Calculated properties

According to SevenNet-l3i5 (machine-learned potential), Ni<sub>6</sub>IrPt (P4/mmm, no. 123) has a volume of 11.9 Å³ per atom.